Compound & Space group & Functional & m_e* (DOS) [m₀] & Conduction-band effective DOS at 300 K [cm⁻³] & ΔE to next CB [eV] & Effective mass of a hole (m*_h) [m₀] & m*_DOS,h [m₀] & Hole effective density of states (Nv) at 300 K [cm⁻³] \\
\hline
triclinic C₂₂H₃₀NiS₄ & P1̄, no. 2 & r²SCAN+rVV10 & 6.7 & 4.4e+20 & 1.12 & 7.7 & 9.9 & 7.8e+20 \\